Calculated properties

At the PBEsol level, ordered Sn0.4Si0.2Ge0.4 [Imm2, no. 44] shows a bulk modulus of 58 GPa.

According to HSE12s, LiAgIn2Se4 [I-4] has an electron effective mass m* of 0.18 m_0.

According to HSE06, Nb4Cu [Fmmm] has an enthalpy of formation of 0.04 eV per atom.

According to r2SCAN, Mg3SSe2 [Immm, no. 71] (at 5 GPa) has an a-axis length of 3.720 Å, a b-axis lattice constant of 5.269 Å, a unit-cell parameter c of 11.17 Å, a ρ of 3.987 g/cc, an average nearest-neighbor distance ⟨d_NN⟩ of 2.601 Å and a minimum distance from S to its nearest neighbors of 2.567 Å.